Q: What does rev-vdW-DF2 give for CH2CHC adsorbed on Si-terminated ZrSi2(021) (axes c < a < b)?
A: The net Bader charge on the adsorbate is -1.82 e, the work function change on adsorption (one adsorbate per 0.92 nm²) is -0.38 eV and the highest harmonic wavenumber of the adsorbate is 3004 cm-1.

Q: What does detailed balance with unit sticking on RPBE//rev-vdW-DF2 give for SiI2 adsorbed on Ni/Si-terminated NiSi(111) (remark: the same calculation in rev-vdW-DF2 missed its lab check on binding energies; the surface itself rearranges; a bond is so stretched that an adsorbate may be little more than its pieces; some starts fell apart, so it may be short-lived)?
A: The log10 of the desorption rate constant in s⁻¹ (200 °C) is -0.9, the log10 of the desorption rate constant in s⁻¹ (300 °C) is 2.2 and the log10 of the desorption rate constant in s⁻¹ (400 °C) is 4.4.

Q: What does PBEsol give for the band of the O-H stretch of hydrogen-bonded OH2 bonded to Al (the 4th highest in wavenumber of 6 such; one mode per cell) on AlN(0001), with OH on three in four of the top Al atoms and H2O on the rest (1.0 nm² cell) (remark: the slab has an unscreened polarization field)?
A: The mean length of the stretching bonds is 1.053 Å.

Task: estimate the LAK on r²SCAN geometries result for an In atom (bonded to 5 O; 3.86 Å from the defect) at an O vacancy holding two H (charge 0; as two H on metals; the missing O was bonded to 3 Ga; nearest metals Ga at 1.6 Å, Ga at 2.1 Å, Ga at 2.8 Å, Ga at 2.9 Å and Zn at 3.3 Å) in a-InGaZnO4 cooled at a rate of 3 × 10¹² K/s (remark: such values missed their lab check, which had only other elements; a learned potential made the glass; includes a lasting rearrangement of the glass).
Answer: quadrupole coupling C_Q of ¹¹⁵In -277 MHz

Task: estimate the r²SCAN result for an O atom (bonded to 2 In, 1 Ga and 1 Zn; 3.03 Å from the defect) at interstitial H (charge +1; as a hydroxyl; nearest metals Ga at 2.3 Å, Ga at 2.5 Å, Ga at 2.6 Å, In at 2.7 Å and In at 3.5 Å) in a-InGaZnO (In:Ga:Zn = 2:2:1) (remark: not checked against measurements; a learned potential made the glass; includes a lasting rearrangement of the glass; without the cell's charged background, about 0.2 eV higher per unit of positive charge; with the core hole its sign may differ).
Answer: initial-state O 1s binding-energy shift (relative to its element's mean in the defect-free film) 0.08 eV and initial-state O 1s binding-energy shift (relative to the same atom without the defect) 0.14 eV

Task: estimate the HSE06 result for a single S-for-W substitution in a freestanding 2H-WS2 monolayer strained in plane to εxx = εyy = −2%.
Answer: most stable charge with Fermi level in mid gap 0.00 e, highest stable charge 1 e and lowest stable charge -1 e

Task: estimate the scalar-relativistic ωB97M-V result for the C–Sb pair (neutral atoms, isolated) (energy: CM frame, scattering: classical, potential: repulsive part, state: lowest found) (remark: not checked against measurements).
Answer: momentum-transfer cross section (at 100 eV) 2.87 Å², momentum-transfer cross section (at 300 eV) 1.62 Å², momentum-transfer cross section (at 1000 eV) 0.775 Å² and momentum-transfer cross section (at 3000 eV) 0.336 Å²

Q: What does PBEsol on r²SCAN geometries give for 1/6[11-2](111) slip in InAs (space group F-43m) (glide set, n = 10×10²⁰ cm⁻³) (remark: not checked against measurements)?
A: The unstable stacking fault energy (relaxed only along the normal) is 1026 mJ/m² and the fault energy after the whole slip (relaxed only along the normal) is 43.3 mJ/m².